According to PET-OMat-S (machine-learned potential), intermetallic Nb2Ni3 in I4/mmm (remark: without LO-TO splitting) has a highest Γ-point phonon frequency of 229 cm^-1.
According to HSE06, strontium indium oxide (Sr6In2O) in Fm-3m (remark: without LO-TO splitting) has a highest Γ-point phonon frequency of 253 cm^-1.
At the PBEsol level, intermetallic Cu2NiSn in P4/mmm (ε = -4.5% along [110], all other strain components zero) (remark: without LO-TO splitting) shows a highest Γ-point phonon frequency of 280 cm^-1.
At the SevenNet-l3i5 (machine-learned potential) level, barium yttrium oxide (Ba2Y2O5) in P2_1/c (remark: without LO-TO splitting) shows a highest Γ-point phonon frequency of 743 cm^-1.
At the PBEsol level, Fe5Al4Si in P4/mmm (remark: without LO-TO splitting) shows a highest Γ-point phonon frequency of 375 cm^-1.
At the optB88-vdW level, Ge3STe2 in Cm (remark: without LO-TO splitting) shows a highest Γ-point phonon frequency of 224 cm^-1.
According to SevenNet-0 (machine-learned potential), TiTaMn4 in P-3m1 (remark: without LO-TO splitting) has a highest Γ-point phonon frequency of 297 cm^-1.
At the r2SCAN level, Mn6CN2 in P-31m (remark: doubtful; without LO-TO splitting) shows a highest Γ-point phonon frequency of 577 cm^-1.
According to Stillinger-Weber (force field), HgCd3SeTe3 in P3m1 (remark: without LO-TO splitting) has a highest Γ-point phonon frequency of 236 cm^-1.
According to PET-OMAD-S (machine-learned potential), Cd2Zn4S5Te in P3 (remark: without LO-TO splitting) has a highest Γ-point phonon frequency of 319 cm^-1.
According to PET-MAD-S 1.6 (machine-learned potential), Sc2GaAl3 in R-3m (remark: without LO-TO splitting) has a highest Γ-point phonon frequency of 457 cm^-1.
At the MACE-MPA-0 (machine-learned potential) level, lanthanum cobalt silicide (LaCo4Si) in Cmmm (remark: without LO-TO splitting) shows a highest Γ-point phonon frequency of 363 cm^-1.
According to PBEsol, intermetallic Nb5Mo in P-3m1 (remark: without LO-TO splitting) has a highest Γ-point phonon frequency of 235 cm^-1.
According to PBEsol, intermetallic Hf3Pd5 in P4/mmm (remark: without LO-TO splitting) has a highest Γ-point phonon frequency of 187 cm^-1.
According to PET-MAD-S 1.6 (machine-learned potential), Au2Ba2STeF2 in P4mm (remark: without LO-TO splitting) has a highest Γ-point phonon frequency of 254 cm^-1.
According to rVV10, C7H4NiO2S7 in C2/c (under 1 GPa) (remark: without LO-TO splitting) has a highest Γ-point phonon frequency of 3047 cm^-1.
According to SevenNet-0 (machine-learned potential), Hf5Cr in Cmmm (remark: doubtful: it relaxed to a cell whose proportions differ from the given one's by over 8%; without LO-TO splitting) has a highest Γ-point phonon frequency of 197 cm^-1.
According to PET-OMat-S+D3(BJ) (machine-learned potential), ZrLa2N2Se2 in I4/mmm (remark: without LO-TO splitting) has a highest Γ-point phonon frequency of 543 cm^-1.
At the MACE-MPA-0 (machine-learned potential) level, tantalum niobium carbide (Ta3NbC5) in Cm (remark: without LO-TO splitting) shows a highest Γ-point phonon frequency of 627 cm^-1.
At the PET-OMAD-S (machine-learned potential) level, Mg4Na2KCsAs4 in I4mm (remark: without LO-TO splitting) shows a highest Γ-point phonon frequency of 335 cm^-1.
At the PET-OMAD-S (machine-learned potential) level, nickel trialuminide in Pmmm (remark: without LO-TO splitting) shows a highest Γ-point phonon frequency of 411 cm^-1.
At the PET-MAD-S 1.6 (machine-learned potential) level, intermetallic PaRu2In in Fm-3m (remark: without LO-TO splitting) shows a highest Γ-point phonon frequency of 164 cm^-1.
According to PET-OMAD-S (machine-learned potential), Cu3Ga2Sn in Amm2 (remark: without LO-TO splitting) has a highest Γ-point phonon frequency of 183 cm^-1.
At the rev-vdW-DF2 level, calcium lead bromide (Ca2PbBr6) in P-31m (remark: without LO-TO splitting) shows a highest Γ-point phonon frequency of 203 cm^-1.